Simulation summary

Compound  Space group  Theory  Result
tetragonal Lu5Rh4Ge10  #127  DFT (r2SCAN)  Lu 5d projected DOS at the Fermi level (states/eV per Lu atom) 0.39; Lu 4f projected DOS at the Fermi level (states/eV per Lu atom) 0.003; Rh 4d projected DOS at the Fermi level (states/eV per Rh atom) 0.37; Ge 4s projected DOS at the Fermi level (states/eV per Ge atom) 0.034; Ge 4p projected DOS at the Fermi level (states/eV per Ge atom) 0.23
Sc6GaP2S3  C2/m  DFT (r2SCAN)  Sc 3d projected DOS at the Fermi level (states/eV per Sc atom) 0.41; Ga 4s projected DOS at the Fermi level (states/eV per Ga atom) 0.003; Ga 4p projected DOS at the Fermi level (states/eV per Ga atom) 0.34; P 3p projected DOS at the Fermi level (states/eV per P atom) 0.058; S 3p projected DOS at the Fermi level (states/eV per S atom) 0.051
Sr4LaSe5  I4/mmm  r²SCAN+rVV10  Sr 4d projected DOS at the Fermi level (states/eV per Sr atom) 0.13; La 5d projected DOS at the Fermi level (states/eV per La atom) 0.94; La 4f projected DOS at the Fermi level (states/eV per La atom) 0.16; Se 4p projected DOS at the Fermi level (states/eV per Se atom) 0.024
orthorhombic Bi3TeO7  #20  DFT (r2SCAN)  Bi 6s projected DOS at the Fermi level (states/eV per Bi atom) 0.009; Bi 6p projected DOS at the Fermi level (states/eV per Bi atom) 0.051; Te 5s projected DOS at the Fermi level (states/eV per Te atom) 0.38; Te 5p projected DOS at the Fermi level (states/eV per Te atom) 0.070; O 2p projected DOS at the Fermi level (states/eV per O atom) 0.11
monoclinic Cu2SeBr3  #12  r²SCAN+rVV10  Cu 3d projected DOS at the Fermi level (states/eV per Cu atom) 0.63; Se 4p projected DOS at the Fermi level (states/eV per Se atom) 0.26; Br 4p projected DOS at the Fermi level (states/eV per Br atom) 0.34
Y2Ni2Pt  Immm  DFT (r2SCAN)  Y 4d projected DOS at the Fermi level (states/eV per Y atom) 0.82; Ni 3d projected DOS at the Fermi level (states/eV per Ni atom) 0.82; Pt 5d projected DOS at the Fermi level (states/eV per Pt atom) 0.55
cubic Y7Sc  #225  DFT (r2SCAN)  Y 4d projected DOS at the Fermi level (states/eV per Y atom) 1.12; Sc 3d projected DOS at the Fermi level (states/eV per Sc atom) 1.02
orthorhombic Sc5Re2C7  #65  DFT (r2SCAN)  Sc 3d projected DOS at the Fermi level (states/eV per Sc atom) 0.21; Re 5d projected DOS at the Fermi level (states/eV per Re atom) 0.37; C 2p projected DOS at the Fermi level (states/eV per C atom) 0.084
rhombohedral Ta2GaC  #166  DFT (r2SCAN)  Ta 5d projected DOS at the Fermi level (states/eV per Ta atom) 0.64; Ga 4s projected DOS at the Fermi level (states/eV per Ga atom) 0.085; Ga 4p projected DOS at the Fermi level (states/eV per Ga atom) 0.22; C 2p projected DOS at the Fermi level (states/eV per C atom) 0.10
La3Ga2Ge4  C2/m  DFT (r2SCAN)  La 5d projected DOS at the Fermi level (states/eV per La atom) 0.40; La 4f projected DOS at the Fermi level (states/eV per La atom) 0.13; Ga 4s projected DOS at the Fermi level (states/eV per Ga atom) 0.054; Ga 4p projected DOS at the Fermi level (states/eV per Ga atom) 0.18; Ge 4s projected DOS at the Fermi level (states/eV per Ge atom) 0.078; Ge 4p projected DOS at the Fermi level (states/eV per Ge atom) 0.21
orthorhombic Y4Pd3Pt  #25  DFT (r2SCAN)  Y 4d projected DOS at the Fermi level (states/eV per Y atom) 0.84; Pd 4d projected DOS at the Fermi level (states/eV per Pd atom) 0.11; Pt 5d projected DOS at the Fermi level (states/eV per Pt atom) 0.13
orthorhombic HfMnAl  #74  DFT (r2SCAN)  Hf 5d projected DOS at the Fermi level (states/eV per Hf atom) 1.06; Mn 3d projected DOS at the Fermi level (states/eV per Mn atom) 0.57; Al 3p projected DOS at the Fermi level (states/eV per Al atom) 0.23
SrNi5Si3  Cmcm  DFT (r2SCAN)  Sr 4d projected DOS at the Fermi level (states/eV per Sr atom) 0.32; Ni 3d projected DOS at the Fermi level (states/eV per Ni atom) 0.46; Si 3p projected DOS at the Fermi level (states/eV per Si atom) 0.32
tetragonal La4Mg3Zn  #123  DFT (r2SCAN)  La 5d projected DOS at the Fermi level (states/eV per La atom) 1.55; La 4f projected DOS at the Fermi level (states/eV per La atom) 0.11; Zn 3d projected DOS at the Fermi level (states/eV per Zn atom) 0.019
Hf5C4N  Immm  DFT (r2SCAN)  Hf 5d projected DOS at the Fermi level (states/eV per Hf atom) 0.17; C 2p projected DOS at the Fermi level (states/eV per C atom) 0.12; N 2p projected DOS at the Fermi level (states/eV per N atom) 0.069
monoclinic Li3PaPu2Te6  #12  r²SCAN+rVV10  Pa 6d projected DOS at the Fermi level (states/eV per Pa atom) 0.38; Pa 5f projected DOS at the Fermi level (states/eV per Pa atom) 0.82; Pu 6d projected DOS at the Fermi level (states/eV per Pu atom) 0.20; Pu 5f projected DOS at the Fermi level (states/eV per Pu atom) 3.89; Te 5s projected DOS at the Fermi level (states/eV per Te atom) 0.004; Te 5p projected DOS at the Fermi level (states/eV per Te atom) 0.034
ScIrPdZn  F-43m  DFT (r2SCAN)  Sc 3d projected DOS at the Fermi level (states/eV per Sc atom) 0.27; Ir 5d projected DOS at the Fermi level (states/eV per Ir atom) 0.16; Pd 4d projected DOS at the Fermi level (states/eV per Pd atom) 0.16; Zn 3d projected DOS at the Fermi level (states/eV per Zn atom) 0.006
monoclinic La2Ir2Si2C  #12  DFT (r2SCAN)  La 5d projected DOS at the Fermi level (states/eV per La atom) 0.74; La 4f projected DOS at the Fermi level (states/eV per La atom) 0.14; Ir 5d projected DOS at the Fermi level (states/eV per Ir atom) 0.43; Si 3p projected DOS at the Fermi level (states/eV per Si atom) 0.26; C 2p projected DOS at the Fermi level (states/eV per C atom) 0.26
tetragonal SrCu4Zn9  #140  DFT (r2SCAN)  Sr 4d projected DOS at the Fermi level (states/eV per Sr atom) 0.83; Cu 3d projected DOS at the Fermi level (states/eV per Cu atom) 0.099; Zn 3d projected DOS at the Fermi level (states/eV per Zn atom) 0.008
monoclinic Mg8Ni2Ir  #12  DFT (r2SCAN)  Ni 3d projected DOS at the Fermi level (states/eV per Ni atom) 0.44; Ir 5d projected DOS at the Fermi level (states/eV per Ir atom) 0.46
tetragonal SrAu3Si  #107  DFT (r2SCAN)  Sr 4d projected DOS at the Fermi level (states/eV per Sr atom) 0.36; Au 5d projected DOS at the Fermi level (states/eV per Au atom) 0.092; Si 3p projected DOS at the Fermi level (states/eV per Si atom) 0.53
tetragonal BaCo2Si2  #139  DFT (r2SCAN)  Ba 5d projected DOS at the Fermi level (states/eV per Ba atom) 0.23; Co 3d projected DOS at the Fermi level (states/eV per Co atom) 0.34; Si 3p projected DOS at the Fermi level (states/eV per Si atom) 0.20
pyrite-type palladium disulfide  #205  DFT (r2SCAN)  Pd 4d projected DOS at the Fermi level (states/eV per Pd atom) 0.78; S 3p projected DOS at the Fermi level (states/eV per S atom) 0.46
monoclinic Ca3PdAg3  #12  DFT (r2SCAN)  Ca 3d projected DOS at the Fermi level (states/eV per Ca atom) 0.37; Pd 4d projected DOS at the Fermi level (states/eV per Pd atom) 0.12; Ag 4d projected DOS at the Fermi level (states/eV per Ag atom) 0.025
cubic HoRh3C  #221  DFT (r2SCAN)  Ho 5d projected DOS at the Fermi level (states/eV per Ho atom) 0.013; Rh 4d projected DOS at the Fermi level (states/eV per Rh atom) 0.11; C 2p projected DOS at the Fermi level (states/eV per C atom) 0.047
HfNi2Ga5  I4/mmm  DFT (r2SCAN)  Hf 5d projected DOS at the Fermi level (states/eV per Hf atom) 0.53; Ni 3d projected DOS at the Fermi level (states/eV per Ni atom) 0.45; Ga 4s projected DOS at the Fermi level (states/eV per Ga atom) 0.027; Ga 4p projected DOS at the Fermi level (states/eV per Ga atom) 0.15
orthorhombic MnZr2N3  #71  DFT (r2SCAN)  Mn 3d projected DOS at the Fermi level (states/eV per Mn atom) 0.60; Zr 4d projected DOS at the Fermi level (states/eV per Zr atom) 0.39; N 2p projected DOS at the Fermi level (states/eV per N atom) 0.073
hexagonal Zr3Nb2Ga3  #193  DFT (r2SCAN)  Zr 4d projected DOS at the Fermi level (states/eV per Zr atom) 0.44; Nb 4d projected DOS at the Fermi level (states/eV per Nb atom) 0.65; Ga 4s projected DOS at the Fermi level (states/eV per Ga atom) 0.012; Ga 4p projected DOS at the Fermi level (states/eV per Ga atom) 0.27
tetragonal RhPd12Cu3  #123  DFT (r2SCAN)  Rh 4d projected DOS at the Fermi level (states/eV per Rh atom) 1.63; Pd 4d projected DOS at the Fermi level (states/eV per Pd atom) 1.09; Cu 3d projected DOS at the Fermi level (states/eV per Cu atom) 0.18
orthorhombic Ta2Mn21C6  #42  DFT (r2SCAN)  Ta 5d projected DOS at the Fermi level (states/eV per Ta atom) 0.29; Mn 3d projected DOS at the Fermi level (states/eV per Mn atom) 0.58; C 2p projected DOS at the Fermi level (states/eV per C atom) 0.097
orthorhombic LaSn4  #74  DFT (r2SCAN)  La 5d projected DOS at the Fermi level (states/eV per La atom) 0.41; La 4f projected DOS at the Fermi level (states/eV per La atom) 0.14; Sn 5s projected DOS at the Fermi level (states/eV per Sn atom) 0.051; Sn 5p projected DOS at the Fermi level (states/eV per Sn atom) 0.31
YbUPo4  Imm2  r²SCAN+rVV10  Yb 5d projected DOS at the Fermi level (states/eV per Yb atom) 0.11; Yb 4f projected DOS at the Fermi level (states/eV per Yb atom) 3.67; U 6d projected DOS at the Fermi level (states/eV per U atom) 0.077; U 5f projected DOS at the Fermi level (states/eV per U atom) 0.48; Po 6p projected DOS at the Fermi level (states/eV per Po atom) 0.27